Simulation summary

PBE+D3(BJ) gives Br substituting for S (site 2 of 3) in NbWS3Se (P3m1) (1 in 12) a DOS near E_F (about ±0.4 eV) of 0.311 states/eV per atom. WC predicts that InGa2SbBi2 (P3m1) has a DOS near E_F (about ±0.4 eV) of 0.107 states/eV per atom. DFT-PBE predicts that body-centered cubic Nb (remark: doubtful) has a DOS near E_F (about ±0.4 eV) of 1.400 states/eV per atom. WC predicts that GaIn4Sb5 (R3m) (remark: doubtful) has a DOS near E_F (about ±0.4 eV) of 0.058 states/eV per atom. DFT-PBE predicts that a sheet of NbMoS2Se2 (remark: doubtful) has a DOS near E_F (about ±0.4 eV) of 0.502 states/eV per atom. DFT-PBE predicts that CoNiSi4 (Imma) has a DOS near E_F (about ±0.4 eV) of 0.202 states/eV per atom. DFT-PBEsol predicts that C_N (next to 3 Mn and 3 Mo) in Mo2MnMgN4 (P-3m1) (6.25% C) has a DOS near E_F (about ±0.4 eV) of 0.286 states/eV per atom, a spin polarisation near the Fermi level of -1.96 %, a total spin moment per cell of 7.808 μ_B and a maximum local spin moment of 1.742 μ_B. DFT-PBE gives ZrP2 (Pnma) a DOS near E_F (about ±0.4 eV) of 0.180 states/eV per atom.